Crystal, Case, Theory, Remark, avg. bond length (stretching bonds) [Å], Cartesian interatomic force constant along the bond [eV/Å²]
a-SiO2 with 4.1 surface OH sites per nm², "band of the antisymmetric C-H stretch of CH2 bonded to C and O (mixed with the antisymmetric C-H stretch of CH3 bonded to C; one mode per cell) at the reacting site after the step O-H* + SiMe3(OEt) → O-SiMe2(OEt)* + CH4, 1.5 nm² per periodic cell", r2SCAN+rVV10, "one small patch, and a learned potential made the glass; the product may have lower forms", 1.093, 29.8